DFT results

monoclinic Gd13Bi3O24 (No. 6), (001) face
functional: DFT (r2SCAN)
surface energy: 0.7 J/m²

orthorhombic Rb4Ta5W10N20 (No. 38), (100) face
functional: r2SCAN+rVV10
work function: 2.1 eV